Compound	Symmetry	Case	Functional	Remark	Result
AlIn$_3$P$_3$Sb	R3m	-	r2SCAN meta-GGA	without LO-TO splitting	highest zone-center phonon frequency 350 cm⁻¹
BAl4Sb3As2	R3m	-	SevenNet-0 (machine-learned potential)	-	volume 25.2 Å³ per atom
BrI$_2$Li$_2$Na	I4/mmm	at 3 GPa	DFT (PBEsol)	-	static dielectric constant 9.2
CuHfMnRh	F$\bar{4}$3m	on the lattice of HfMnIrRh	r2SCAN meta-GGA	-	net magnetic moment 1.13 μB per atom
InGeSb	Cm	-	DFT (PBEsol)	-	density of states within about 0.2 eV of the Fermi level 0.534 states/eV per atom; mean Fermi velocity 10.35 10⁵ m/s
lutetium digermanate	C2/m	-	DFT (PBEsol)	-	shear modulus (Hill average) 51.66 GPa; Young's modulus (Hill average) 137.7 GPa; Poisson's ratio (Hill average) 0.333; longitudinal speed of sound in a polycrystal 5.513 km/s; transverse speed of sound in a polycrystal 2.762 km/s
Hf3Ge3N8	R-3m	-	OFR2	-	volume 11.7 Å³ per atom
Au2SiSe3	Cmc21	-	HSE06+D3	-	theoretical smallest direct gap 2.362 eV